Simulation summary

compound; space group; case; method; remark; result
amorphous SiO₂ on an amorphous InGaZnO₄ substrate (structural model 2); -; "In atom (bonded to 5 O at 2.06 to 2.25 Å; 2.7 Å from the defect's centre; 0.3 Å into the amorphous InGaZnO4 from the interface) at an O vacancy with added H (charge +3; 0.4 Å into the amorphous InGaZnO4 from the interface) in a stack"; HSE06 ΔSCF; "atoms' shifts narrowly missed their lab check; one small model of the interface; includes a wider rearrangement of the stack; atoms move off their sites; the passivant doesn't stay bonded at the defect"; core-level In 3d binding-energy shift (relative to the same atom without the defect) 1.43 eV
InGaZnO₄ (amorphous, low density, 4.75 g/cm³); -; "In atom (neighbours O at 2.07, 2.10, 2.13, 2.15 and 2.17 Å; nearest metal Ga at 3.02 Å; 2.26 Å from the defect) at an O vacancy (charge +2; the missing O was bonded to 1 In, 1 Ga and 1 Zn; nearest metals Zn at 2.0 Å, In at 2.3 Å, Ga at 2.9 Å, Zn at 3.2 Å and Ga at 3.3 Å)"; LAK ΔSCF on r²SCAN geometries; "not checked against measurements; a learned potential made the glass; without the cell's charged background, about 0.2 eV higher per unit of positive charge"; core-level In 3d binding-energy shift (relative to its element's mean in the defect-free film) 0.49 eV
amorphous mixed oxide of indium, gallium and zinc in the atomic proportions 5:1:3; -; "In atom (with a share of the trapped electrons; neighbours O at 2.12, 2.23, 2.25, 2.25 and 2.29 Å; nearest metal Zn at 3.07 Å; 2.61 Å from the defect) at interstitial H (charge -1; as a hydroxyl; nearest metals In at 2.5 Å, In at 2.6 Å, In at 2.6 Å, In at 2.7 Å and Zn at 3.4 Å)"; HSE06 ΔSCF on r²SCAN geometries; "not checked against measurements; a learned potential made the glass; it may ionize in a larger cell; metals trap two of the electrons, and in HSE06 such forms are almost never as stable as charge +1; includes a lasting rearrangement of the glass; without the cell's charged background, about 0.2 eV higher per unit of positive charge"; core-level In 3d binding-energy shift (relative to its element's mean in the defect-free film) -0.53 eV
a-InZnO (In:Zn = 1:1); -; "In atom (neighbours O at 2.00, 2.11, 2.20 and 2.23 Å; H at 1.84 Å; nearest metal Zn at 3.17 Å; 1.84 Å from the defect) at an O vacancy holding two H (charge +2; as one H on metal and a hydroxyl; the missing O was bonded to 4 In; nearest metals In at 1.9 Å, In at 2.2 Å, In at 2.3 Å, In at 2.3 Å and Zn at 3.5 Å)"; LAK ΔSCF on r²SCAN geometries; "not checked against measurements; a learned potential made the glass; without the cell's charged background, about 0.2 eV higher per unit of positive charge"; core-level In 3d binding-energy shift (relative to its element's mean in the defect-free film) 0.32 eV
bixbyite diindium trioxide; Ia3̄, cubic; Si at the In position (Si_In), charge +1, on the In site with 6 O at 2.18 Å, atom: In with 6 O at 2.11 to 2.31 Å, 3.3 Å from the defect; HSE06 ΔSCF on r²SCAN geometries; such values missed their lab check, which had only other elements; "core-level In 3d binding-energy shift (relative to the same site in the perfect crystal) 0.47 eV; core-level In 3d binding-energy shift (relative to the mean over In's sites in the perfect crystal) 0.48 eV"
amorphous mixed oxide of indium, gallium and zinc in the atomic proportions 3:1:2; -; "In atom (with a share of the trapped electrons; neighbours O at 2.11, 2.19, 2.27 and 2.34 Å; nearest metal Zn at 2.88 Å; 1.99 Å from the defect) at an O vacancy (charge 0; the missing O was bonded to 2 In and 2 Zn; nearest metals Zn at 1.7 Å, In at 2.0 Å, Zn at 2.3 Å, In at 2.5 Å and In at 3.2 Å)"; LAK ΔSCF on r²SCAN geometries; "not checked against measurements; a learned potential made the glass; it may ionize in a larger cell"; core-level In 3d binding-energy shift (relative to its element's mean in the defect-free film) -0.56 eV
a-InZnO (In:Zn = 2:1); -; "In atom (neighbours O at 2.12, 2.13, 2.19, 2.31 and 2.59 Å; H at 1.82 Å; nearest metal In at 3.19 Å; 1.82 Å from the defect) at an O vacancy holding two H (charge 0; as two H on metals; the missing O was bonded to 4 In; nearest metals In at 2.1 Å, In at 2.2 Å, In at 2.7 Å, In at 3.0 Å and In at 3.5 Å)"; HSE06 ΔSCF on r²SCAN geometries; "not checked against measurements; a learned potential made the glass; the structure isn't a minimum in HSE06"; core-level In 3d binding-energy shift (relative to its element's mean in the defect-free film) 0.12 eV
amorphous mixed oxide of indium, gallium and zinc in the atomic proportions 2:2:1; -; "In atom (with a share of the trapped electrons; neighbours O at 2.21, 2.24, 2.30, 2.47 and 2.63 Å; nearest metal Zn at 2.73 Å; 3.31 Å from the defect) at interstitial H (charge -1; as a hydroxyl; nearest metals Ga at 2.3 Å, Ga at 2.8 Å, In at 2.9 Å, Zn at 2.9 Å and In at 3.3 Å)"; r²SCAN ΔSCF; "not checked against measurements; a learned potential made the glass; metals trap two of the electrons, and in HSE06 such forms are almost never as stable as charge +1; includes a lasting rearrangement of the glass; without the cell's charged background, about 0.2 eV higher per unit of positive charge"; core-level In 3d binding-energy shift (relative to its element's mean in the defect-free film) -0.66 eV